* 2H-ZnS, (11-20) face, 11.3 Å slab: GGA-PBEsol ionization energy 6.12 eV; vs observed: ZnS (phase not stated): ionisation energy = 7.5 eV
* Sn2AsI [R-3m], (11-20) surface, 8.5 Å film: LDA work function 4.49 eV